DFT results

Crystal, System, Method, Remark, Result
reduced-density amorphous InGaZnO4 (ρ = 4.75 g cm⁻³), "O atom (bonded to 2 In and 2 Zn; 3.33 Å from the defect) at an O vacancy holding one H (charge -1; as H on metal; the missing O was bonded to 2 In and 1 Ga; nearest metals Ga at 1.9 Å, In at 2.0 Å, In at 2.2 Å, Zn at 3.3 Å and Zn at 3.4 Å)", LAK on r2SCAN geometries, "such values missed their lab check; a learned potential made the glass; the structure isn't a minimum in HSE06; metals trap two of the electrons, and in HSE06 such forms are almost never as stable as charge +1", ¹⁷O quadrupolar coupling constant C_Q 3.73 MHz
amorphous In-Ga-Zn oxide (In:Ga:Zn = 1:4:1), "O atom (bonded to 1 In and 2 Ga; 3.02 Å from the defect) at an O vacancy holding one H (charge +1; as H on metal; the missing O was bonded to 1 In and 2 Ga; nearest metals Zn at 2.0 Å, In at 2.3 Å, Ga at 2.7 Å, Ga at 3.1 Å and Ga at 3.4 Å)", HSE06 on r2SCAN geometries, such values missed their lab check; a learned potential made the glass; includes a lasting rearrangement of the glass, ¹⁷O quadrupolar coupling constant C_Q 6.46 MHz
amorphous Ga2O3, "O atom (bonded to 2 Ga; to 3 Ga without the defect; 1.59 Å from the defect) at interstitial H (charge -1; as a hydroxyl; nearest metals Ga at 2.2 Å, Ga at 2.7 Å, Ga at 3.0 Å, Ga at 3.2 Å and Ga at 3.3 Å)", LAK on r2SCAN geometries, "such values missed their lab check; a learned potential made the glass; metals trap two of the electrons, and in HSE06 such forms are almost never as stable as charge +1; includes a lasting rearrangement of the glass", ¹⁷O quadrupolar coupling constant C_Q 4.19 MHz
amorphous In-Ga-Zn oxide (In:Ga:Zn = 2:1:1), "O atom (bonded to 3 In; 3.09 Å from the defect) at interstitial H (charge -1; as a hydroxyl; nearest metals In at 2.8 Å, In at 2.8 Å, In at 2.9 Å, In at 3.0 Å and In at 3.1 Å)", LAK on r2SCAN geometries, "such values missed their lab check; a learned potential made the glass; it may ionize in a larger cell; metals trap two of the electrons, and in HSE06 such forms are almost never as stable as charge +1; includes a lasting rearrangement of the glass", ¹⁷O quadrupolar coupling constant C_Q 3.62 MHz
non-crystalline In-Ga oxide of metal composition In:Ga = 3:1, "O atom (bonded to 1 In and 2 Ga; 3.20 Å from the defect) at an O vacancy (charge 0; the missing O was bonded to 3 In and 1 Ga; nearest metals In at 1.9 Å, In at 2.2 Å, In at 2.5 Å, Ga at 3.1 Å and Ga at 3.5 Å)", r²SCAN, such values missed their lab check; a learned potential made the glass; it may ionize in a larger cell; includes a lasting rearrangement of the glass, ¹⁷O quadrupolar coupling constant C_Q 5.67 MHz; ηQ 0.43
a-InGaZnO (In:Ga:Zn = 1:1:2), "O atom (bonded to 2 Ga and 2 Zn; 3.91 Å from the defect) at an O vacancy holding one H (charge -1; as H on metal; the missing O was bonded to 2 Ga and 1 Zn; nearest metals In at 1.8 Å, Zn at 2.1 Å, Ga at 2.7 Å, In at 3.0 Å and Ga at 3.1 Å)", HSE06 on r2SCAN geometries, "such values missed their lab check; a learned potential made the glass; it may ionize in a larger cell; metals trap two of the electrons, and in HSE06 such forms are almost never as stable as charge +1", ¹⁷O quadrupolar coupling constant C_Q -1.63 MHz
a-InGaZnO (In:Ga:Zn = 2:1:2), "O atom (bonded to 2 In, 1 Ga and 1 Zn at 2.01 to 2.20 Å), sample 2, generated by quenching, no defect introduced", r²SCAN, such values missed their lab check; a learned potential made the glass, ¹⁷O quadrupolar coupling constant C_Q 1.80 MHz; ηQ 0.63
amorphous In-Ga oxide (In:Ga = 2:1), "O atom (bonded to 2 In and 2 Ga at 2.00 to 2.19 Å), defect-free, quenched sample 2", r²SCAN, such values missed their lab check; a learned potential made the glass, ¹⁷O quadrupolar coupling constant C_Q -2.52 MHz; ηQ 0.86
a-InGaZnO (In:Ga:Zn = 1:3:2), "O atom (bonded to 1 In, 1 Ga and 1 Zn; 3.07 Å from the defect) at an O vacancy holding one H (charge -1; as H on metal; the missing O was bonded to 1 In and 2 Ga; nearest metals Ga at 1.5 Å, Ga at 1.7 Å, In at 2.7 Å, Zn at 3.1 Å and In at 3.5 Å)", r²SCAN, "such values missed their lab check; a learned potential made the glass; metals trap two of the electrons, and in HSE06 such forms are almost never as stable as charge +1", ¹⁷O quadrupolar coupling constant C_Q 5.22 MHz; ηQ 0.21
a-InGaZnO (In:Ga:Zn = 3:1:2), "O atom (bonded to 3 In and 1 Ga at 1.87 to 2.49 Å), sample 4, generated by quenching, no defect introduced", HSE06 on r2SCAN geometries, such values missed their lab check; a learned potential made the glass, ¹⁷O quadrupolar coupling constant C_Q -3.35 MHz
a-InGaZnO (In:Ga:Zn = 4:1:1), "O atom (bonded to 2 In and 2 Zn; to 2 In, 1 Ga and 1 Zn without the defect; 2.95 Å from the defect) at an O vacancy (charge +2; the missing O was bonded to 3 In and 1 Zn; nearest metals In at 2.4 Å, In at 2.6 Å, Zn at 2.6 Å, In at 2.7 Å and In at 3.3 Å)", LAK on r2SCAN geometries, such values missed their lab check; a learned potential made the glass, ¹⁷O quadrupolar coupling constant C_Q 3.38 MHz